First-principles data

1. Zn2MnS3 (Cc, no. 9): r2SCAN shifted to the HSE06 gap absorption threshold for vertical transitions at α = 1 μm⁻¹ 3.51 eV, calculated absorption threshold measured from the band-gap energy 0.05 eV, absorption threshold for vertical transitions at α = 10 μm⁻¹ 3.93 eV, direct-transition absorption coefficient α(589 nm) 0.00 per μm, theoretical maximum power conversion efficiency of a 0.5 μm thick solar cell from direct absorption 1.2 %
2. Sr2Fe(BO3)2 (C2/m, no. 12): r2SCAN+U shifted to the HSE06 gap absorption threshold for vertical transitions at α = 1 μm⁻¹ 5.17 eV, calculated absorption threshold measured from the band-gap energy 1.48 eV, absorption threshold for vertical transitions at α = 10 μm⁻¹ 6.02 eV, direct-transition absorption coefficient α(589 nm) 0.00 per μm, theoretical maximum power conversion efficiency of a 0.5 μm thick solar cell from direct absorption 0.0 %